Simulation summary

Formula	Symmetry	System	Method	Volume [Å³ per atom]
ordered Hg0.8Zn0.2S	I-4m2	uniaxially strained by +1% along [100]	optPBE-vdW	26.0